Simulation summary

La2SiO4Se [Pbcm, orthorhombic], Al at the Si position, at the chemical potential limit most favorable to the defect by r2SCAN with HSE06 band edges => E_form at the VBM (q = +1) -0.05 eV, E_form at the VBM (q = -1) 0.82 eV
Zn7CdSe8 [F-43m, cubic], H interstitial, at the chemical potential limit most favorable to the defect by r2SCAN with HSE06 band edges => E_form at the VBM (q = +1) 0.81 eV, E_form at the VBM (q = -1) 3.90 eV